{"compound": "Rh atom dissolved interstitially in amorphous Al3O3N", "system": "for q = 0, averaged over cells with only the lowest-energy site of each counted", "method": "r2SCAN", "remark": "this method missed its lab check; a learned potential made the glass", "minimum interatomic distance to Rh [Å]": 2.04}
{"compound": "Rh atom dissolved interstitially in amorphous GeSe2", "system": "for q = -1, averaged over cells with only the lowest-energy site of each counted", "method": "r2SCAN", "remark": "this method missed its lab check; a learned potential made the glass; the guest binds to a flaw of the glass in some cells", "minimum interatomic distance to Rh [Å]": 2.38}
{"compound": "extra Rh atom in ordinary-density amorphous SiO2 built by bond switching", "system": "for q = +2, averaged over cells with only the lowest-energy site of each counted", "method": "r2SCAN", "remark": "this method missed its lab check; the glass is a bond-switching model", "minimum interatomic distance to Rh [Å]": 2.06}
{"compound": "an extra Rh atom in amorphous Zn2SiO4", "system": "charge +2, mean over cells' lowest sites", "method": "r2SCAN", "remark": "this method missed its lab check; a learned potential made the glass", "minimum interatomic distance to Rh [Å]": 2.02}
{"compound": "Rh atom dissolved interstitially in amorphous SrTiO3", "system": "for q = -1, averaged over cells with only the lowest-energy site of each counted", "method": "r2SCAN", "remark": "this method missed its lab check; a learned potential made the glass", "minimum interatomic distance to Rh [Å]": 2.00}